First-principles data

Fe₅RhPt₂ [No. 139], Ag dopant on a Rh site, 1 of 4 replaced; MACE-MPA-0 (machine-learned potential); substitutional energy 1.26 eV
TiCoSi [No. 189], In dopant on a Ti site, 1 of 9 replaced; MACE-MPA-0 (machine-learned potential); substitutional energy 2.68 eV
In₃AlN₃P [No. 156], C dopant on a N site (next to 1 Al), 1 of 12 replaced; DFT-PBEsol; substitutional energy 2.37 eV
kotulskite (palladium monotelluride) [No. 194], Se dopant on a Te site, 1 of 16 replaced; PET-MAD-S 1.6 (machine-learned potential); substitutional energy 0.24 eV
Ga2Se2Te [I41md], Bi substituting for Ga, 1 in 16; MACE-MPA-0 (machine-learned potential); substitutional energy 1.36 eV
cobalt(II) telluride [No. 129], Br dopant on a Te site, 1 of 16 replaced; r2SCAN+rVV10; substitutional energy 0.38 eV
BaPtSn₃ [No. 107], Sb dopant on a Sn site (8-fold site), 1 of 15 replaced; optB88-vdW (remark: doubtful: it includes the strain energy of another functional's geometry); substitutional energy 0.11 eV
ZrCu5 [P6/mmm], Hf substituting for Zr, 1 in 6; OFR2 (remark: doubtful: it includes the strain energy of another functional's geometry); substitutional energy 0.17 eV
CrMnAl [No. 107], vanadium dopant on a Cr site, 1 of 9 replaced; DFT (r2SCAN); substitutional energy -0.56 eV
Ba₄Zr₃O₁₀ [No. 139], P dopant on an O site (site 3 of 4), 1 of 20 replaced; r2SCAN+rVV10; substitutional energy 6.06 eV
Ag2Al2STe3 [C2], As substituting for S, 1 in 4; MACE-MPA-0+D3(BJ) (machine-learned potential); substitutional energy 1.76 eV
Sc₅Ru₄Rh [No. 123], Nb dopant on a Sc site (site 2 of 3), 1 of 20 replaced; DFT (r2SCAN); substitutional energy -0.53 eV
Ni₉Ge₂As [No. 123], Si dopant on a Ge site, 1 of 8 replaced; r2SCAN+SOC; substitutional energy -0.73 eV
B20 PdAl, Ru dopant on a Pd site, 1 of 16 replaced; DFT (r2SCAN); substitutional energy 0.93 eV
G-phase Ti₆Ni₇Al₁₆, Zn dopant on an Al site (12-fold site), 1 of 16 replaced; r2SCAN+rVV10; substitutional energy 0.57 eV
hexagonal gallium phosphide, B dopant on a Ga site, 1 of 18 replaced; DFT (r2SCAN); substitutional energy 1.27 eV